First-principles data

HfV3O9 (Cc)
functional: r2SCAN+U
mean atomic volume: 17 Å³/atom

ZrCuTlSe₃ (Cmcm)
functional: r2SCAN+rVV10
G: 26 GPa
Young modulus: 66 GPa